Na4Br3Cl (Pm-3m); M05; calculated band gap 6.95 eV
Rb2MnI5Br (I4mm); LDA; volume 34.7 Å³ per atom
NbNiSi2 (P4/nmm); HSE06; net magnetic moment 0.18 μB per atom
Sc6SiGeC2 (Fm-3m), +1.6% biaxial strain in the (001) plane, other dimensions held; v2-sregTM; density of states within about 0.2 eV of the Fermi level 0.490 states/eV per atom
Ge2TeSe6 (C2/m); rVV10; formation energy -0.04 eV per atom
Na2PbSnCl6 (R3), uniaxially strained by -1% along [0001]; PBEsol; static dielectric constant 18.9
half-Heusler HfCoBi; LDA; elastic constant C44 61.15 GPa; Poisson's ratio (Hill average) 0.285; longitudinal speed of sound in a polycrystal 4.310 km/s; transverse speed of sound in a polycrystal 2.363 km/s; elastic Debye temperature 297.1 K
ZrPtPdIn (F-43m); r²SCAN; density of states within about 0.2 eV of the Fermi level 0.589 states/eV per atom; mean Fermi velocity 4.780 10⁵ m/s; Drude plasma energy (mean over directions) 4.589 eV; resistivity times mean free path, ρλ (mean over directions) 12.11 10⁻¹⁶ Ω m²
PbCd3Se2Te2 (Amm2); PET-MAD-S 1.6 (machine-learned potential); shear modulus (Hill average) 12.95 GPa; Young's modulus (Hill average) 34.55 GPa; Poisson's ratio (Hill average) 0.334; longitudinal speed of sound in a polycrystal 2.921 km/s; transverse speed of sound in a polycrystal 1.459 km/s; elastic Debye temperature 152.5 K
Ir2P2TeS (P21); HSE06; calculated band gap 1.75 eV
SiGe (Pmma); r²SCAN; bulk modulus 85 GPa
Al2InGa2As5 (Cm), under biaxial strain of -2.4% in the (010) plane; HSE06; lowest optical phonon at the zone centre (negative if imaginary) 56.98 cm⁻¹